First-principles data

Formula	Space group	System	Functional	Remark	Result
BaSrGa4O8	Imm2	neutral Ga vacancy, 28-atom cell	DD-PBE0	-	net μ_spin per cell 3 μB
Sc2In3N5	R3m	(11-20) surface, 3.5 Å film	optPBE-vdW	doubtful: it includes the strain energy of another functional's geometry	surface energy σ 1.44 J/m^2
GaAlAsSb	Pmm2	(100) surface, 18.8 Å film	DFT (r2SCAN)	-	ionization potential (IP) 4.90 eV
In5Al3As6Sb2	P1	neutral Sb interstitial, 32-atom cell	TASK	-	calculated HOMO-LUMO energy gap ΔE_HL 0.000 eV
Ba3Sc2O7	I4/mmm, #139	neutral point defect Li_i, 60-atom cell, from the pure elements	DFT (LDA)	doubtful: it includes the strain energy of another functional's geometry	formation energy E_f -2.60 eV
Y3N2	R-3m, #166	neutral point defect N_i, 35-atom cell, N-rich	PET-OMat-S (machine-learned potential)	-	formation energy E_f -2.94 eV
CaMgRu2O6	P312, #149	-	MACE-MPA-0 (machine-learned potential)	not the ground state	E_form -1.81 eV atom⁻¹
Cs5Nb2S4Br9	Immm, #71	neutral point defect Vac_Br (site 3 of 3), 40-atom cell	DD-RSH-CAM	-	calculated HOMO-LUMO energy gap ΔE_HL 3.480 eV; net μ_spin per cell 1 μB; largest on-site spin moment 0.979 μB